DFT results

1. CsRbNpF₆ (P3̄1c, no. 163): r2SCAN+U mean Bader basin volume (Cs) 38.1 Å³, mean Bader basin volume (Rb) 27.0 Å³, mean Bader basin volume (Np) 17.0 Å³, mean Bader basin volume (F) 19.1 Å³
2. Cs3Mg2CoH9 (C2/m): HSE06 hybrid DFT sizes of the largest moments within atomic spheres (Co) 0.71 μB
3. Ca2N2F (C2/c): r2SCAN meta-GGA elastic constant (C46) -0.7 GPa
4. Ta7Nb9 (Pm-3m): r2SCAN meta-GGA interband ε2 (3 eV) 19, interband ε2 (5 eV) 23
5. Cs₃LiU₂Te₆ (C2/m, no. 12): r2SCAN+rVV10 sizes of spin moments (with spin-orbit coupling, U) 2.07 μB, net spin moment (with spin-orbit coupling) 3.82 μB per formula unit
6. Mg₄NiCu (P6₂22, no. 180): r2SCAN meta-GGA mean Bader basin volume (Mg) 8.3 Å³, mean Bader basin volume (Ni) 35.1 Å³, mean Bader basin volume (Cu) 35.0 Å³
7. ScRuRhGa (Pmmm, no. 47): r2SCAN meta-GGA quadrupole coupling size (Ga) 17.4 MHz, highest NQR line (Ga) 9.33 MHz
8. Y3Si2S8Br (C2/c): r2SCAN meta-GGA formation energy -1.7 eV/atom
9. YAgF₄ (Pnma, no. 62): r2SCAN meta-GGA nearest neighbours (Y–F) 2.22 Å, nearest neighbours (Ag–F) 2.42 Å
10. Li₃Pd₄Ga₂ (P3̄m1, no. 164): r2SCAN meta-GGA calculated band gap 0.0 eV
11. PtZn2 (Immm): r2SCAN meta-GGA interband ε2 (3 eV) 9.5, interband ε2 (5 eV) 7.5
12. Rb₂CoNp₃O₁₂ (R3̄m, no. 166): r2SCAN meta-GGA site moments (Co) -0.05 μB
13. Ag3OsI2Br6 (C2/m): r2SCAN+rVV10 calculated band gap with spin-orbit coupling 0.00 eV
14. dicesium plutonyl tetrachloride (Cs₂PuO₂Cl₄) (C2/m, no. 12): r2SCAN+U electrons per atom (filled shells, O 2p) 4.1, band centre from the valence band top (filled shells, O 2p) -3.31 eV, electrons per atom (filled shells, Cl 3p) 5.5, band centre from the valence band top (filled shells, Cl 3p) -0.98 eV
15. Y₂Te₅ (Cmcm, no. 63): r2SCAN+rVV10 wavelength (dip in reflectance) 520 nm, reflectance (dip in reflectance) 24 %
16. K₃VO₃S (P2₁/m, no. 11): r2SCAN meta-GGA formation energy -2.2 eV/atom
17. dicopper trioxide (Cu₂O₃) (Fdd2, no. 43): r2SCAN meta-GGA shear modulus 55.6 GPa, Young's modulus 144 GPa, Poisson ratio 0.30, density 5.93 g/cm³, hydrostatic bulk modulus 100 GPa, universal anisotropy index 3.4
18. MnRh₆Pd (P4/mmm, no. 123): r2SCAN meta-GGA (remark: metallic, and in good metals electrons carry most of the heat) bulk over shear modulus 2.02, longitudinal sound speed 5.77 km/s, transverse sound speed 3.15 km/s, mean sound speed 3.52 km/s, Debye temperature 436 K, minimum lattice thermal conductivity 1.2 W/(m K)
19. Ca₂NiZn₂ (Ibam, no. 72): r2SCAN meta-GGA colour CIELAB (L*) 78, colour CIELAB (a*) 2, colour CIELAB (b*) 1, colour CIELAB (C*) 2
20. Mn₂FeIr₉ (P4/mmm, no. 123), Mössbauer signal from 193Ir nuclei: r2SCAN meta-GGA mean isomer shift against Ir metal 0.42 mm/s
21. BaAuI₆ (P1̄, no. 2): r2SCAN+rVV10 mean Bader basin volume (Ba) 28.7 Å³, mean Bader basin volume (Au) 27.0 Å³, mean Bader basin volume (I) 44.3 Å³
22. MnFe₂Ru (I4/mmm, no. 139): r2SCAN meta-GGA electrons per atom (filled shells, Mn 3d) 5.6, band centre from the Fermi level (filled shells, Mn 3d) -3.08 eV, electrons per atom (filled shells, Fe 3d) 6.6, band centre from the Fermi level (filled shells, Fe 3d) -2.93 eV, electrons per atom (filled shells, Ru 4d) 7.6, band centre from the Fermi level (filled shells, Ru 4d) -2.56 eV
23. KMn₂O(HPO₄)(PO₄) (P2₁/m, no. 11): r2SCAN+U other spins edge below the valence band top 1.07 eV, other spins edge above the conduction band bottom 2.43 eV
24. Fr₅HCl₄ (Immm, no. 71): r2SCAN+rVV10 mean electron effective mass 0.68 m_e